Relaxed structures from a DFT study of these cases:
- bis(hexafluoroacetylacetonato)copper adsorbed on amorphous Si3N4 with 4.3 NH2 and 4.3 NH per nm²
- the reaction N-H* + Cu(hfac)2 → N-Cu(hfac)* + Hhfac (Cu(hfac)2 = bis(hexafluoroacetylacetonato)copper) on amorphous Si3N4 with 4.3 NH2 and 4.3 NH per nm²

They can include metastable forms and reference structures, such as a clean host or a free molecule. Learned potentials proposed many of the starting structures, and made any amorphous part.

A slab (C5CuF6H56N92O2Si62, net moment 1 μB), relaxed in r2SCAN+rVV10 with the first 78 atoms held:
224
Lattice="14.8504 0 0 -0.2059 15.6823 0 0 0 32.5" pbc="T T F"
H 13.02 4.703 6
H 5.492 12.544 6
H 11.577 2.737 6.169
H 2.224 5.796 6.18
H 4.048 10.578 6.169
H 9.546 13.637 6.18
H 4.895 0.087 6.398
H 6.408 2.757 6.418
H 12.217 7.928 6.398
H 13.73 10.598 6.418
H 0.223 4.558 6.589
H 7.545 12.399 6.589
H 4.157 3.87 6.727
H 11.479 11.711 6.727
H 0.017 7.137 6.786
H 7.34 14.978 6.786
Si 12.192 3.86 6.898
Si 4.664 11.701 6.898
H 9.923 7.277 7.009
H 2.395 15.118 7.009
H 13.265 0.943 7.178
H 5.736 8.784 7.178
N 12.342 7.451 7.282
N 4.814 15.292 7.282
H 1.965 1.413 7.474
N 8.97 2.868 7.483
N 0.587 4.529 7.536
Si 2.178 5.07 7.478
H 9.287 9.254 7.474
N 1.441 10.709 7.483
N 7.909 12.37 7.536
Si 9.501 12.911 7.478
N 3.631 4.099 7.553
H 8.647 6.42 7.608
H 5.314 6.986 7.606
N 10.953 11.94 7.553
H 1.118 14.262 7.608
H 12.636 14.827 7.606
Si 7.124 2.7 7.714
N 10.98 4.927 7.706
Si 14.446 10.541 7.714
N 3.452 12.768 7.706
N 5.484 6.014 7.828
N 12.807 13.855 7.828
Si 10.975 6.671 7.867
Si 13.918 7.426 7.882
Si 3.447 14.512 7.867
Si 6.389 15.267 7.882
N 8.33 5.551 8.019
N 0.802 13.392 8.019
N 13.073 3.293 8.276
N 5.545 11.134 8.276
N 2.119 1.667 8.433
Si 9.514 4.366 8.401
N 9.441 9.508 8.433
Si 1.986 12.207 8.401
N 6.909 1.189 8.522
Si 13.011 1.568 8.501
N 14.232 9.03 8.522
Si 5.483 9.41 8.501
Si 4.238 5.205 8.708
Si 11.56 13.046 8.708
Si 14.318 4.451 8.774
Si 6.811 5.541 8.783
N 2.79 6.118 8.84
Si 6.79 12.292 8.774
Si 14.133 13.382 8.783
N 10.112 13.959 8.84
Si 9.845 1.893 8.914
N 6.641 3.792 8.904
Si 2.317 9.734 8.914
N 13.964 11.633 8.904
N 11.346 1.037 8.985
N 3.818 8.878 8.985
N 14.023 6.166 9.137
N 6.495 14.007 9.137
N 10.729 7.092 9.543
N 3.201 14.934 9.543
Si 3.14 1.028 9.627
N 14.388 1.17 9.557
Si 0.964 2.195 9.616
Si 10.462 8.868 9.629
N 6.86 9.008 9.56
Si 8.285 10.034 9.617
N 9.86 3.391 9.788
Si 2.903 7.545 9.84
N 2.334 11.231 9.787
Si 10.223 15.386 9.838
N 9.027 0.709 9.89
N 1.5 8.55 9.891
N 4.623 1.685 9.998
Si 5.542 3.097 10.038
N 0.448 3.79 9.997
N 11.947 9.525 10.001
Si 12.867 10.937 10.043
N 7.77 11.631 9.997
Si 7.382 1.084 10.216
Si 14.705 8.926 10.218
N 4.677 4.534 10.344
N 6.42 6.385 10.316
N 12.001 12.377 10.345
N 13.746 14.225 10.317
N 2.148 1.864 10.809
Si 13.797 6.343 10.824
N 9.472 9.708 10.808
Si 6.279 14.182 10.824
Si 14.5 0.038 10.889
Si 6.986 7.873 10.898
N 6.78 2.478 11.099
Si 11.022 6.257 11.101
N 14.119 10.328 11.096
Si 3.513 14.099 11.09
N 6.359 0.109 11.251
N 12.508 5.321 11.27
N 13.68 7.954 11.254
N 4.987 13.163 11.266
Si 2.664 11.252 11.449
Si 10.184 3.415 11.45
Si 5.721 5.369 11.511
N 3.519 7.369 11.459
Si 13.037 13.212 11.515
N 10.84 15.21 11.455
Si 4.936 1.018 11.613
Si 0.702 4.336 11.624
N 0.389 5.97 11.597
N 8.428 7.308 11.615
Si 12.247 8.851 11.618
Si 8.027 12.18 11.622
N 7.721 13.815 11.591
N 0.897 15.159 11.609
N 2.43 12.94 11.734
N 11.71 2.659 11.829
N 9.954 5.092 11.761
N 4.187 10.506 11.837
N 11.075 7.669 12.142
N 3.553 15.508 12.134
N 2.307 4.326 12.244
N 9.632 12.171 12.24
N 13.687 0.739 12.263
Si 11.935 0.945 12.274
Si 2.692 2.662 12.265
N 6.163 8.586 12.267
Si 4.414 8.79 12.279
Si 10.015 10.505 12.263
Si 12.739 3.977 12.399
N 7.164 4.751 12.374
Si 8.519 5.783 12.426
Si 5.212 11.831 12.412
N 14.488 12.601 12.376
Si 1 13.616 12.384
N 9.083 2.651 12.514
Si 7.445 3.068 12.543
Si 3.103 5.924 12.543
H 0.531 6.458 12.475
N 1.56 10.498 12.516
Si -0.078 10.913 12.544
Si 10.422 13.766 12.544
H 7.869 14.297 12.475
N 4.337 2.33 12.589
N 14.402 3.451 12.582
N 11.665 10.177 12.585
N 6.873 11.305 12.583
Si 2.162 0.116 12.828
Si 9.464 7.958 12.841
N 4.753 5.658 12.899
N 12.073 13.502 12.9
Si 14.694 1.868 13.231
H 9.487 2.046 13.22
Si 7.168 9.724 13.228
N 1.622 1.688 13.317
N 8.944 9.543 13.315
H 1.977 9.937 13.25
H 12.121 10.448 13.45
H 4.802 2.598 13.45
H 5.085 5.178 13.723
N 2.132 6.481 13.834
H 12.418 13.082 13.75
N 9.429 14.339 13.812
N 11.341 0.925 13.907
N 8.994 6.64 13.879
N 3.807 8.766 13.91
N 1.526 14.441 13.856
N 6.744 2.499 14.029
N 12.321 4.56 13.961
N 14.074 10.365 14.039
N 4.778 12.438 13.955
H 11.406 4.962 14.097
H 3.9 12.923 14.085
H 6.834 1.509 14.227
H 2.187 7.422 14.189
H 9.55 15.264 14.196
H 14.171 9.38 14.257
H 11.627 0.112 14.442
H 11.688 1.737 14.407
H 1.633 5.829 14.417
H 4.067 7.932 14.426
H 4.198 9.553 14.421
H 9.011 13.676 14.446
H 9.552 6.266 14.632
N 14.069 1.767 14.838
H 7.045 3.014 14.847
H 12.613 4.006 14.755
N 6.52 9.66 14.831
H 14.37 10.898 14.847
H 5.032 11.898 14.77
H 13.792 0.839 15.136
H 6.386 8.718 15.176
Cu 0.771 14.06 15.415
H 14.691 2.154 15.537
H 7.101 10.151 15.501
O 13.752 14.223 15.946
F 11.209 12.871 16.122
F 11.294 14.96 16.699
O 1.258 13.131 17.021
C 11.728 13.733 17.017
C 13.26 13.658 16.959
C 0.453 12.744 17.904
C 13.923 12.948 17.956
F 11.229 13.42 18.218
F 1.65 10.803 18.507
H 13.358 12.533 18.775
C 1.125 11.926 19.019
F 2.116 12.626 19.58
F 0.27 11.571 19.99

A slab (C5CuF6H56N92O2Si62, net moment 1 μB), relaxed in r2SCAN+rVV10 with the first 78 atoms held:
224
Lattice="14.8504 0 0 -0.2059 15.6823 0 0 0 32.5" pbc="T T F"
H 13.02 4.703 6
H 5.492 12.544 6
H 11.577 2.737 6.169
H 2.224 5.796 6.18
H 4.048 10.578 6.169
H 9.546 13.637 6.18
H 4.895 0.087 6.398
H 6.408 2.757 6.418
H 12.217 7.928 6.398
H 13.73 10.598 6.418
H 0.223 4.558 6.589
H 7.545 12.399 6.589
H 4.157 3.87 6.727
H 11.479 11.711 6.727
H 0.017 7.137 6.786
H 7.34 14.978 6.786
Si 12.192 3.86 6.898
Si 4.664 11.701 6.898
H 9.923 7.277 7.009
H 2.395 15.118 7.009
H 13.265 0.943 7.178
H 5.736 8.784 7.178
N 12.342 7.451 7.282
N 4.814 15.292 7.282
H 1.965 1.413 7.474
N 8.97 2.868 7.483
N 0.587 4.529 7.536
Si 2.178 5.07 7.478
H 9.287 9.254 7.474
N 1.441 10.709 7.483
N 7.909 12.37 7.536
Si 9.501 12.911 7.478
N 3.631 4.099 7.553
H 8.647 6.42 7.608
H 5.314 6.986 7.606
N 10.953 11.94 7.553
H 1.118 14.262 7.608
H 12.636 14.827 7.606
Si 7.124 2.7 7.714
N 10.98 4.927 7.706
Si 14.446 10.541 7.714
N 3.452 12.768 7.706
N 5.484 6.014 7.828
N 12.807 13.855 7.828
Si 10.975 6.671 7.867
Si 13.918 7.426 7.882
Si 3.447 14.512 7.867
Si 6.389 15.267 7.882
N 8.33 5.551 8.019
N 0.802 13.392 8.019
N 13.073 3.293 8.276
N 5.545 11.134 8.276
N 2.119 1.667 8.433
Si 9.514 4.366 8.401
N 9.441 9.508 8.433
Si 1.986 12.207 8.401
N 6.909 1.189 8.522
Si 13.011 1.568 8.501
N 14.232 9.03 8.522
Si 5.483 9.41 8.501
Si 4.238 5.205 8.708
Si 11.56 13.046 8.708
Si 14.318 4.451 8.774
Si 6.811 5.541 8.783
N 2.79 6.118 8.84
Si 6.79 12.292 8.774
Si 14.133 13.382 8.783
N 10.112 13.959 8.84
Si 9.845 1.893 8.914
N 6.641 3.792 8.904
Si 2.317 9.734 8.914
N 13.964 11.633 8.904
N 11.346 1.037 8.985
N 3.818 8.878 8.985
N 14.023 6.166 9.137
N 6.495 14.007 9.137
N 10.729 7.092 9.543
N 3.201 14.934 9.543
Si 3.14 1.028 9.628
N 14.386 1.174 9.558
Si 0.965 2.197 9.616
Si 10.461 8.867 9.628
N 6.859 9.008 9.56
Si 8.284 10.034 9.617
N 9.862 3.39 9.788
Si 2.903 7.545 9.84
N 2.332 11.231 9.787
Si 10.224 15.386 9.839
N 9.028 0.709 9.891
N 1.5 8.551 9.892
N 4.623 1.684 9.999
Si 5.542 3.096 10.039
N 0.452 3.793 9.994
N 11.946 9.525 10.001
Si 12.866 10.936 10.041
N 7.77 11.63 9.997
Si 7.382 1.083 10.217
Si 14.704 8.924 10.218
N 4.677 4.534 10.344
N 6.42 6.385 10.316
N 12 12.376 10.342
N 13.741 14.23 10.316
N 2.149 1.867 10.809
Si 13.798 6.341 10.824
N 9.472 9.707 10.808
Si 6.278 14.182 10.825
Si 14.5 0.042 10.89
Si 6.985 7.872 10.898
N 6.782 2.479 11.099
Si 11.022 6.257 11.101
N 14.114 10.324 11.097
Si 3.513 14.099 11.09
N 6.359 0.109 11.251
N 12.508 5.321 11.268
N 13.679 7.952 11.254
N 4.986 13.163 11.267
Si 2.662 11.254 11.449
Si 10.186 3.414 11.452
Si 5.721 5.369 11.511
N 3.518 7.368 11.459
Si 13.033 13.215 11.511
N 10.843 15.208 11.457
Si 4.934 1.016 11.615
Si 0.706 4.339 11.62
N 0.393 5.973 11.593
N 8.427 7.307 11.616
Si 12.248 8.851 11.617
Si 8.025 12.179 11.622
N 7.721 13.814 11.591
N 0.899 15.162 11.599
N 2.428 12.942 11.73
N 11.711 2.658 11.838
N 9.954 5.092 11.76
N 4.186 10.506 11.833
N 11.075 7.67 12.142
N 3.552 15.506 12.136
N 2.308 4.325 12.245
N 9.632 12.168 12.239
N 13.691 0.739 12.269
Si 11.939 0.944 12.282
Si 2.691 2.659 12.267
N 6.162 8.586 12.267
Si 4.412 8.79 12.278
Si 10.014 10.503 12.263
Si 12.742 3.98 12.4
N 7.164 4.751 12.375
Si 8.519 5.782 12.426
Si 5.209 11.829 12.411
N 14.484 12.599 12.364
Si 0.992 13.618 12.37
N 9.083 2.648 12.514
Si 7.446 3.067 12.543
Si 3.103 5.923 12.545
H 0.531 6.459 12.473
N 1.559 10.508 12.521
Si -0.083 10.91 12.544
Si 10.419 13.765 12.542
H 7.868 14.295 12.475
N 4.338 2.329 12.59
N 14.405 3.455 12.573
N 11.666 10.176 12.588
N 6.871 11.305 12.584
Si 2.16 0.109 12.832
Si 9.464 7.957 12.842
N 4.754 5.659 12.899
N 12.072 13.5 12.903
Si 14.692 1.877 13.233
H 9.49 2.056 13.229
Si 7.166 9.723 13.229
H 1.971 9.928 13.244
N 1.621 1.682 13.318
N 8.943 9.543 13.316
H 4.802 2.593 13.453
H 12.117 10.454 13.453
H 5.087 5.18 13.724
H 12.403 13.016 13.726
N 2.136 6.476 13.839
N 9.422 14.337 13.808
N 11.349 0.909 13.918
N 8.995 6.639 13.879
N 3.8 8.769 13.906
N 1.511 14.43 13.851
N 6.747 2.5 14.031
N 12.326 4.577 13.957
N 14.075 10.359 14.043
N 4.77 12.431 13.955
H 11.421 5.009 14.075
H 3.885 12.903 14.084
H 6.85 1.513 14.237
H 2.171 7.421 14.186
H 14.067 9.355 14.189
H 9.561 15.256 14.2
H 11.644 0.085 14.433
H 11.722 1.707 14.425
H 1.618 5.828 14.408
H 4.049 7.936 14.428
H 4.182 9.558 14.419
H 9.017 13.672 14.448
H 9.549 6.264 14.634
N 14.047 1.832 14.833
H 7.036 3.027 14.845
H 12.575 4.006 14.752
N 6.519 9.657 14.832
H 14.529 10.773 14.85
H 5.027 11.888 14.767
H 13.846 0.91 15.203
H 6.376 8.713 15.171
Cu 0.619 13.953 15.313
H 14.629 2.318 15.505
H 7.101 10.141 15.505
O 13.783 14.569 16.06
F 10.939 14.394 16.497
O 0.762 12.504 16.578
C 13.203 14.044 17.047
F 12.211 0.375 17.383
F 0.177 9.891 17.372
C 11.876 14.726 17.407
C -0.089 12.228 17.461
C 13.596 12.925 17.778
C 0.233 10.933 18.223
H 12.976 12.58 18.589
F 11.415 14.374 18.613
F 1.466 10.977 18.736
F 14.227 10.687 19.223
